DFT results

Formula; Symmetry; Method; Remark; Result
BiCrSe2; #166; r2SCAN+rVV10; -; ΔEf -0.6 eV/atom
Mg4ZrAu5; #123; DFT (r2SCAN); -; "volume magnetization μ0M 0.044 T; spin polarization at the Fermi level 12 %"
EuAuIn; #62; DFT (r2SCAN); -; "ε2^inter(3 eV) 9.0; ε2^inter(5 eV) 6.4"
CoGeTe; #61; DFT (r2SCAN); -; "principal component of the electric field gradient at the cobalt site -1.35 ×10²¹ V/m²; Co-site field-gradient asymmetry parameter 0.89; Co quadrupolar coupling magnitude 13.7 MHz; highest Co NQR frequency 2.69 MHz; principal component of the electric field gradient at the germanium site -20.6 ×10²¹ V/m²; Ge-site field-gradient asymmetry parameter 0.19"
TiRhPt; #194; DFT (r2SCAN); -; ΔEf -0.9 eV/atom
Ca2Sc3S6; #12; DFT (r2SCAN); -; "average Ca Bader charge 1.49 e; average Sc Bader charge 1.82 e; average S Bader charge -1.41 e"
Nb2NiZn3; #194; DFT (r2SCAN); -; "hyperbolic spectral bandwidth Δ(ħω) 0.00 eV; average interband contribution to Im(ε) in the 800–2500 nm range 51"
Cs2LiNd(BO3)2; #57; DFT (r2SCAN); -; "shortest B–O distance 1.37 angstrom; shortest Li–O distance 1.88 angstrom; shortest Nd–O distance 2.42 angstrom; shortest Cs–O distance 2.90 angstrom"
Ba3Mg2Bi4; #12; r2SCAN+rVV10; -; "m*_DOS (electrons) 2.4 m₀; effective density of states at the conduction band edge at 300 K 9.5e+19 cm⁻³; splitting between the lowest CB and the next like-spin CB 0.00 eV; mh* 0.44 m₀; m*_DOS,h 0.75 m₀; VB effective density of states at 300 K 1.6e+19 cm⁻³"
RuRh6Pt5; #71; DFT (r2SCAN); -; "ε2^inter(0.5 eV) 227; ε2^inter(0.75 eV) 102; ε2^inter(1 eV) 65; ε2^inter(1.25 eV) 49; ε2^inter(1.5 eV) 41; ε2^inter(2 eV) 27"
Fr2KGdCl6; Fm-3m; r2SCAN+rVV10; -; total magnetic moment per atom 0.7 Bohr magnetons per atom
TiW3(PO4)6; #1; r2SCAN+U; -; "C44 58.5 GPa; C55 55.9 GPa; C66 47.6 GPa; C14 -21.1 GPa; C15 -15.3 GPa; C16 -6.1 GPa"
In5Ga2Sn; #2; DFT (r2SCAN); -; "ε2^inter(3 eV) 6.4; ε2^inter(5 eV) 1.4"
BaMnNiAs2; #119; DFT (r2SCAN); -; "C11 112 GPa; C12 19.2 GPa; C13 45.3 GPa; C33 80.6 GPa; C44 33.1 GPa; C66 28.0 GPa"
Sc4GaGeN; #63; DFT (r2SCAN); -; "reflectivity (450 nm) 42 %; reflectivity (550 nm) 42 %; reflectivity (633 nm) 48 %; reflectivity (650 nm) 49 %"
CuInTiS4; #74; DFT (r2SCAN); -; "average Cu Bader charge 0.63 e; average In Bader charge 1.44 e; average Ti Bader charge 1.87 e; average S Bader charge -0.99 e"
Na2Ca2NpO6; C2/m; hybrid DFT (HSE06); -; calculated smallest direct band-gap energy Eg,dir 4.29 eV
Mg2VO2(BO3); #55; r2SCAN+U; -; bulk modulus K 171 GPa
Ca2Zn2Sn3; #63; DFT (r2SCAN); -; "average Ca Bader charge 1.37 e; average Zn Bader charge -0.09 e; average Sn Bader charge -0.85 e"
SrTcF6; #166; r2SCAN shifted to the HSE06 gap; -; "direct-transition absorption onset at α = 1 × 10⁴ cm⁻¹ 5.91 eV; calculated onset–gap separation (E_onset − E_gap) 1.60 eV; direct-transition absorption onset at α = 10 × 10⁴ cm⁻¹ 6.97 eV; α_dir(589 nm) 0.00 per μm; limiting efficiency of a 0.5-micrometre-thick solar cell based on the direct absorption spectrum 0.0 %"
ZrTa2Si; #63; DFT (r2SCAN); -; "ωp 3.15 eV; Fermi velocity vF (rms) 3.49 ×10⁵ m/s; ρ0λ product 19.2 ×10⁻¹⁶ Ω m²; lowest plasma frequency ωp 2.79 eV; ωp,max 3.44 eV; best-axis ρλ 16.8 ×10⁻¹⁶ Ω m²"
SbClF8; #2; r2SCAN+rVV10; -; splitting of the top two valence bands 0.00 eV
Y3Mg3AgAu2; #189; DFT (r2SCAN); metallic, and in good metals electrons carry most of the heat; "Pugh ratio (K/G) 2.78; speed of longitudinal sound waves 3.96 km/s; transverse acoustic velocity 1.95 km/s; mean acoustic wave velocity 2.19 km/s; characteristic Debye temperature Θ 230 K; minimum lattice thermal conductivity κ_min 0.54 W/(m K)"
C18H34B2FeN2; #2; hybrid DFT (HSE06); -; calculated band gap 4.8 eV